First-principles data

crystal; space group; system; method; remark; result
Mn-Fe-Co compound MnFe₂Co; Pmmm; uniaxial strain ε = -1.5% along [100]; MEAM (force field); -; "energy relative to the unstrained cell 0.806 meV/atom; uniaxial stress, positive in tension -1.515 GPa"
copper oxide Cu₂O; Pn3̄m; (001) biaxial strain, ε = -1.2%; MACE-MPA-0 (machine-learned potential); -; "energy relative to the unstrained cell 0.726 meV/atom; mean in-plane stress, positive in tension -0.707 GPa"
Cu2Sb-type AsFe₂; -; +1.5% biaxial (001) strain at constant perpendicular cell length; PET-OMat-S (machine-learned potential); -; "energy relative to the unstrained cell 3.934 meV/atom; mean in-plane stress, positive in tension 3.106 GPa"
In4AlGaSb6; P3m1; -2.4% biaxial strain in the (0001) plane, other dimensions held; DFT (PBE); doubtful; energy relative to the unstrained cell 12.84 meV/atom